Simulation summary

We ran DFT (r2SCAN) on LiScO₂ (space group I4₁/amd, no. 141) and found that its electron density-of-states effective mass is 0.88 m₀, its Nc at 300 K is 2.1e+19 cm⁻³, its energy offset of the second conduction band from the first is 0.78 eV, its hole effective mass mh* is 1.6 m₀, its effective hole mass for density of states calculations is 5.4 m₀ and its valence-band effective DOS at 300 K is 3.2e+20 cm⁻³.
We ran DFT (r2SCAN) on KVO₃ (space group Pbcm, no. 57) and found that its effective hole mass parallel to a is 2.2 m₀, its hole effective mass along b is 9.2 m₀ and its hole mass parallel to the c-axis is 12 m₀.
When HfTiGa2 (space group I41md) is calculated with DFT (r2SCAN), the electron occupation of the 4p subshell per gallium atom is 2.5 and the normalized first moment of the occupied Ga 4p projected density of states about EF is -2.73 eV.
We ran DFT (r2SCAN) on Y₅Zn₂Bi (space group I4/mcm, no. 140) and found that its mean Bader atomic volume of yttrium is 20.3 Å³, its mean Bader atomic volume of zinc is 32.9 Å³ and its mean Bader atomic volume of bismuth is 44.9 Å³.